Calculated properties

rev-vdW-DF2 run on ordered Ta₀.₅Nb₀.₅Bi (Pmm2), -1% biaxial strain in the (010) plane finished: atomic volume = 23.4 A^3/atom
TPSSh run on Ag₂BeS₄Ti (I-42m), -1% uniaxial strain along [100] finished: atomic volume = 20.4 A^3/atom
r2SCAN+D3(BJ) run on As₄Se₅ (P2₁/m), at 3 GPa finished: atomic volume = 24.6 A^3/atom
GFN1-xTB (tight binding) run on zinc-blende Si₀.₅Ge₀.₅, at 3 GPa finished: atomic volume = 22.3 A^3/atom
PET-OMat-S (machine-learned potential) run on Cs₂I₂KNaO (Immm), -1.2% biaxial strain in the (001) plane finished: atomic volume = 38.8 A^3/atom
AM05 run on ordered Cs₀.₅Rb₀.₅LiHgSe₂ (Cmm2) finished: atomic volume = 28.4 A^3/atom
MACE-MPA-0 (machine-learned potential) run on PtRh2Zn (Cmmm) finished: atomic volume = 14.5 A^3/atom
vdW-DF2 run on Ca₃In₂O₆ (I4/mmm) finished: atomic volume = 15.6 A^3/atom
vdW-DF-cx run on Cs₂F₅OV (I4mm) finished: atomic volume = 19.7 A^3/atom
rev-vdW-DF2 run on ordered CsSnBr₁.₂₅Cl₁.₇₅ (Pm) finished: atomic volume = 34.8 A^3/atom
r2SCAN meta-GGA run on Sc₄SiZn₃ (R-3m) finished: atomic volume = 18.1 A^3/atom
HSE06 hybrid DFT run on RuW3CN3 (Amm2) finished: atomic volume = 10.1 A^3/atom
HSE06 hybrid DFT run on HfZrGe2 (Pm) finished: atomic volume = 18.4 A^3/atom
r2SCAN meta-GGA run on Nb4Au3 (P6/mmm) finished: atomic volume = 17.8 A^3/atom
SCAN+rVV10 run on Al₃Ge (Fm-3m) finished: atomic volume = 16.8 A^3/atom
DFT (PBEsol) run on LaPtIn3 (I4mm), +2% biaxial strain in the (001) plane finished: atomic volume = 24.3 A^3/atom